At the DFT-r2SCAN level, W occupying a Sc site at the coincidence-site-lattice Σ3 (112)[1-10] symmetric tilt boundary in L1_2 Al3Sc (substituting on the most open Sc site, one solute atom per 1.64 nm²) (remark: not checked against measurements) shows a solute segregation energy, referenced to a substitutional site in bulk Al3Sc (negative values favour segregation) of -0.47 eV.